Computed values

GGA-PBEsol predicts that tetragonal BaAuPb<sub>3</sub> in I4mm (at the lattice parameters of BaAuIn<sub>3</sub>) has a lowest q = 0 optical phonon frequency ν<sub>opt</sub> (minus sign if imaginary) of 29.13 cm-1.
GGA-PBEsol predicts that orthorhombic LaV<sub>2</sub>CoIr in Cmcm (at the lattice parameters of LaTi<sub>2</sub>CoIr) has a lowest q = 0 optical phonon frequency ν<sub>opt</sub> (minus sign if imaginary) of 96.29 cm-1.